Sr8Sb5Te (I-4), Bi substituting for Sb (site 1 of 2), 1 in 10 / PET-OMAD-S (machine-learned potential) / substitution energy 0.28 eV
scandium monogermanide (C2/c, #15), Al_Ge center, 1 in every 14 substituted / GGA-PBEsol / substitution energy 0.88 eV
InGa₄P₂Sb₃ (Cm, #8), Si_Ga center (next to 1 P and 3 Sb), 1 in every 12 substituted / DFT-LDA (remark: doubtful: it includes the strain energy of another functional's geometry) / substitution energy 1.18 eV
germanium(IV) sulfide (P4₂/nmc, #137), Re_Ge center, 1 in every 8 substituted / vdW-DF-cx (remark: doubtful) / substitution energy 1.07 eV